{"compound": "Sc2Fe", "space_group": "P-1, no. 2", "method": "DFT-r2SCAN", "minimum Fe–Fe interatomic distance [Å]": 2.39, "nearest-neighbour Sc–Fe distance [Å]": 2.73}
{"compound": "IrPdB", "space_group": "P2_1/m, no. 11", "method": "DFT-r2SCAN", "nearest-neighbour Pd–B distance [Å]": 2.12, "nearest-neighbour Ir–B distance [Å]": 2.13}
{"compound": "Ce2Ni3Si5", "space_group": "Ibam, no. 72", "method": "DFT-r2SCAN", "nearest-neighbour Ni–Si distance [Å]": 2.32, "nearest-neighbour Ce–Si distance [Å]": 2.92}
{"compound": "TaPd8Zn2", "space_group": "C2/m, no. 12", "method": "DFT-r2SCAN", "nearest-neighbour Pd–Zn distance [Å]": 2.60, "nearest-neighbour Ta–Pd distance [Å]": 2.68}